First-principles data

Q: What does r²SCAN give for CsFeF6 (R-3m)?
A: The harmonic mean of the directional hole effective masses is 5.077 m_e, the elastic stiffness coefficient c11 is 36.56 GPa, the elastic stiffness coefficient c12 is 14.83 GPa, the elastic stiffness coefficient c13 is 5.93 GPa, the elastic stiffness coefficient c33 is 39.44 GPa and the elastic stiffness coefficient c44 is -0.15 GPa.

Task: estimate the vdW-DF-C09 result for CsScH2P2O8 (P2_1/c) (+1.5% strain applied along the [100] axis) (remark: doubtful).
Answer: harmonic mean of the directional hole effective masses 3.422 m_e

Q: What does GGA-PBEsol give for monoclinic aluminum orthoniobate (C2/m) (+1.5% strain along [010], no Poisson relaxation) (remark: doubtful)?
A: The harmonic mean of the directional hole effective masses is 2.962 m_e.

Task: estimate the SCAN result for M'-LuTaO4 (P2/c).
Answer: harmonic mean of the directional hole effective masses 1.981 m_e

Task: estimate the GGA-PBEsol result for Pb2CdSeO6 (Fm-3m) (remark: doubtful).
Answer: harmonic mean of the directional hole effective masses 1.648 m_e

Q: What does r²SCAN give for ilmenite lithium metaniobate (+1.5% strain applied along the [1-100] axis) (remark: doubtful)?
A: The harmonic mean of the directional hole effective masses is 1.776 m_e.

Task: estimate the rev-vdW-DF2 result for Pb2CaB6O12 (R-3) (-1.5% equibiaxial strain in (0001)).
Answer: harmonic mean of the directional hole effective masses 1.584 m_e, E(ε) − E(0) 3.491 meV/atom and average in-plane normal stress (+ tensile, − compressive) -2.903 GPa

Task: estimate the rSCAN result for Rb2SnClBr5 (I4mm) (remark: doubtful).
Answer: harmonic mean of the directional hole effective masses 1.254 m_e

Q: What does LAK give for Sr4PbTe5 (I4/mmm)?
A: The harmonic mean of the directional hole effective masses is 0.246 m_e.

Q: What does GGA-PBEsol give for chalcopyrite MgSiP2 (I-42d) (+1% uniaxial strain along [100], other dimensions held)?
A: The harmonic mean of the directional hole effective masses is 0.337 m_e, the median energy of optical transitions is 4.349 eV, the E(ε) − E(0) is 0.764 meV/atom and the stress along the uniaxial loading direction (positive for tension) is 1.226 GPa.

Q: What does rVV10 give for C3Cl3N3 (C2/c) (at p = 2 GPa)?
A: The harmonic mean of the directional hole effective masses is 1.433 m_e.

Q: What does r²SCAN give for GdTaS4 (C2/c)?
A: The harmonic mean of the directional hole effective masses is 0.417 m_e and the largest single-site spin moment (m_max) is 6.770 μB.

Q: What does r²SCAN give for BiO2 (dibismuth tetroxide) (C2/c) (+3% equibiaxial strain in (001)) (remark: doubtful)?
A: The harmonic mean of the directional hole effective masses is 1.992 m_e and the E(ε) − E(0) is 12.24 meV/atom.

Task: estimate the r²SCAN result for BaPd2S4 (P2_1/m) (remark: doubtful).
Answer: harmonic mean of the directional hole effective masses 1.938 m_e

Q: What does GGA-PBEsol give for K2Au4AsP (P1)?
A: The harmonic mean of the directional hole effective masses is 0.154 m_e and the energy relative to the I-4 ordering is 1.009 meV/atom.

Q: What does optB86b-vdW give for C18H8N4O2 (C2/m) (at 1 GPa)?
A: The harmonic mean of the directional hole effective masses is 1.831 m_e.

Q: What does r²SCAN give for Ca2HfTiO6 (I4/m) (remark: doubtful)?
A: The harmonic mean of the directional hole effective masses is 0.746 m_e.

Q: What does DFT-LDA give for C20H17N3O3 (P1) (at 1 GPa) (remark: doubtful)?
A: The harmonic mean of the directional hole effective masses is 9.256 m_e.

Task: estimate the r²SCAN+rVV10 result for As2S3 (Pnma) (remark: doubtful).
Answer: harmonic mean of the directional hole effective masses 0.843 m_e

Task: estimate the r²SCAN result for TlPbBr3 (Pm-3m).
Answer: harmonic mean of the directional hole effective masses 0.161 m_e and structural energy difference relative to the Pnma form 117.4 meV/atom

Q: What does HSE give for Cu2MnHfS4 (I-42m) (+1% biaxial strain in the (010) plane)?
A: The harmonic mean of the directional hole effective masses is 1.380 m_e, the largest single-site spin moment (m_max) is 4.461 μB, the E(ε) − E(0) is 1.302 meV/atom and the average in-plane normal stress (+ tensile, − compressive) is 1.003 GPa.

Task: estimate the r²SCAN+D4 result for Rb4KNaBi2 (P-6m2) (remark: doubtful: the gap is so narrow that the bands may be inverted).
Answer: harmonic mean of the directional hole effective masses 1.271 m_e

Task: estimate the rev-vdW-DF2 result for tetragonal BiOBr (P4/nmm) (-4.5% biaxial strain in the (001) plane, other dimensions held).
Answer: harmonic mean of the directional hole effective masses 0.847 m_e, median energy of optical transitions 5.489 eV, E(ε) − E(0) 53.59 meV/atom and average in-plane normal stress (+ tensile, − compressive) -9.763 GPa

Task: estimate the r²SCAN result for PbCd2Te3 (P3m1) (remark: doubtful).
Answer: harmonic mean of the directional hole effective masses 0.890 m_e